We ran DFT-r2SCAN on GaZnIr₂ in P4/mmm, tetragonal and found that its average DOS within approximately ±0.2 eV of the Fermi level is 0.205 states/eV per atom.